First-principles data

| Crystal | Symmetry | System | Functional | Remark | Formation energy [eV] |
|---|---|---|---|---|---|
| Hf2Zr2CN3 | R-3m | neutral antisite nitrogen on the carbon sublattice (N_C), 32-atom supercell, elemental reference states | LDA | doubtful: it includes the strain energy of another functional's geometry | -2.71 |
| Ba3Ge2Te6 | I4/mmm | neutral native barium interstitial (Ba_i), 33-atom supercell, elemental reference states | MACE-MPA-0 (machine-learned potential) | - | -1.73 |
| ordered Zn2Sn0.5Ge0.5O4 | C2/m | neutral antisite tin on the zinc sublattice (Sn_Zn) (6-fold site), 28-atom supercell, elemental reference states | HSE | doubtful: it includes the strain energy of another functional's geometry | 3.40 |
| Ga7BAs4Sb4 | P1 | neutral gallium monovacancy (V_Ga) (site 1 of 7), 32-atom supercell, elemental reference states | SCAN+rVV10 | doubtful: it includes the strain energy of another functional's geometry | 1.73 |
| Pt3S2Se2Te2 | C2/m | neutral native platinum interstitial (Pt_i), 27-atom supercell, elemental reference states | r²SCAN+D3(BJ) | - | 1.27 |
| ordered BiSbSe1.5Te1.5 | C2/m | neutral antisite tellurium on the bismuth sublattice (Te_Bi), 30-atom supercell, elemental reference states | rVV10 | - | 1.34 |
| ordered PbS0.2Te0.8 | C2/m | neutral copper interstitial defect (Cu_i), 30-atom supercell, elemental reference states | r²SCAN | - | 1.26 |
| HfPtPd2Te8 (hafnium platinum palladium telluride) | P3m1 | neutral native tellurium interstitial (Te_i), 36-atom supercell, elemental reference states | GGA-PBEsol | - | 1.61 |
| EuBi2O4Cl | P4/mmm | neutral Bi-on-Eu antisite, 32-atom cell, from the pure elements | GGA-PBEsol | - | 4.83 |
| ordered Hf0.5Zr0.25Ti0.25Si2 | C222 | neutral silicon monovacancy (V_Si) (next to 2 Hf, 9 Si, 1 Ti and 2 Zr), 24-atom supercell, elemental reference states | r²SCAN | - | 2.13 |
| TiRhCuAl intermetallic | F-43m | neutral copper monovacancy (V_Cu), 32-atom supercell, elemental reference states | r²SCAN+D3(BJ) | - | 0.78 |
| Ca6AuAg intermetallic | I4/mmm | neutral argon interstitial defect (Ar_i), 32-atom supercell, elemental reference states | rMS-RPBEl | doubtful: it includes the strain energy of another functional's geometry | 3.08 |
| Ti8N3O | C2/m | neutral native nitrogen interstitial (N_i), 36-atom supercell, elemental reference states | PET-OMat-S (machine-learned potential) | - | -3.13 |
| Ti2CF2 | - | neutral fluorine monovacancy (V_F) in a sheet, 45-atom supercell, elemental reference states | MS1 | doubtful: it includes the strain energy of another functional's geometry | 5.34 |
| BaRuPtO6 (barium ruthenium platinum oxide) | P312 | neutral native oxygen interstitial (O_i), 27-atom supercell, elemental reference states | GGA-PBEsol | - | 0.59 |
| PbSn2S3 | P-1 | neutral S vacancy (site 1 of 3), 36-atom cell, from the pure elements | GGA-PBEsol | - | 1.86 |
| Ta5Mo3 intermetallic | P4/mmm | neutral tantalum monovacancy (V_Ta) (site 3 of 3), supercell of 32 atoms, under molybdenum-rich conditions | HSE | doubtful: it includes the strain energy of another functional's geometry | 4.54 |
| AgSnBi intermetallic | R-3m | neutral antisite silver on the tin sublattice (Ag_Sn), 24-atom supercell, elemental reference states | GGA-PBEsol | - | 0.45 |
| GaAlNP | Cm | neutral Ga vacancy (next to 2 N), 36-atom cell, from the pure elements | r²SCAN+rVV10 | - | 3.31 |
| HfWZn4 intermetallic | F-43m | neutral zinc monovacancy (V_Zn), 24-atom supercell, elemental reference states | AM05 | doubtful: it includes the strain energy of another functional's geometry | 2.67 |
| BaSrPBr | R3m | neutral Sr vacancy, 28-atom cell, from the pure elements | r²SCAN | - | 4.80 |
| Mg6Ag2Ga | P-3m1 | neutral Ga-on-Ag antisite, 36-atom cell, from the pure elements | AM05 | doubtful: it includes the strain energy of another functional's geometry | 0.26 |
| Mg2ZrO4 (magnesium zirconium oxide) | C2/m | neutral oxygen monovacancy (V_O) (next to 2 Mg and 2 Zr), 42-atom supercell, elemental reference states | MACE-MPA-0 (machine-learned potential) | - | 6.22 |
| ordered HfS1.5Se0.5 | - | neutral selenium monovacancy (V_Se) (site 2 of 2) in a sheet, 36-atom supercell, elemental reference states | r²SCAN+rVV10 | doubtful: it includes the strain energy of another functional's geometry | 3.69 |